La$_3$Ru$_2$B$_2$N$_3$ in I4/mmm / r²SCAN / B–N nearest-neighbor distance: 1.47 angstrom / Ru–B nearest-neighbor distance: 2.26 angstrom / La–N nearest-neighbor distance: 2.53 angstrom